Calculated properties

According to transition-state theory on RPBE//r2SCAN+rVV10, the etch step (*O)Si(OH)3 + H2O(g) + H2O(g) → *OH + H2O(g) + Si(OH)4(g) (H2O breaking the last Si-O back bond, with a second H2O as the proton's relay; once the site has reacted with 1 H2O) on OH-terminated α-quartz SiO2(0001) (geminal silanols, 9.7 OH/nm²) (simulation cell of 1.44 nm²) (remark: r2SCAN+rVV10 missed its lab check on barriers; a higher saddle may lie on the way) has a log10 of the elementary-step rate constant in s⁻¹ from the adsorbed state at T = 25 °C of -36.9, a log10 of the elementary-step rate constant in s⁻¹ from the adsorbed state at T = 250 °C of -16.3 and a log10 of the elementary-step rate constant in s⁻¹ from the adsorbed state at T = 600 °C of -5.4.
According to transition-state theory on HSE06-D3(BJ)//r2SCAN+rVV10 with a CCSD(T) cluster correction, the reaction N-H* + Si2H6 → N-SiH2(SiH3)* + H2 (first ligand exchange) on β-Si3N4(0001) surface with 6.0 NH2/nm² and 6.0 NH/nm² (in-plane supercell area of 1.50 nm²) (remark: r2SCAN+rVV10 missed its lab check on barriers) has a log10 surface reaction rate constant (s⁻¹, from the adsorbed state, 300 °C) of -1.1 and a log10 surface reaction rate constant (s⁻¹, from the adsorbed state, 400 °C) of 0.8.